Compound, Case, Method, Remark, "q(EF = E_VBM), 4H-SiC [e]", Equilibrium charge state at EF = EC in 4H-SiC [e]
C vacancy with added 3 H near the interface of SiO2 on the polar faces of 4H-SiC, "3.8 Å into the 4H-SiC from interface 1, the Si face, (0001), of 4H-SiC against SiO2", r2SCAN, one site in one model; shallow levels aren't counted, 1, -1